DFT results

Within r²SCAN+U, CaCoGe2O6 (C2/c) is found to have a bulk modulus of 109 GPa.